| compound | symmetry | theory | formation energy referenced to the I-4 phases of Ag2GaBSe4 and Ag2GaBTe4 [meV atom⁻¹] |
|---|---|---|---|
| Ag2GaBTe3Se | P1 | PBEsol+D3 | 1.559 |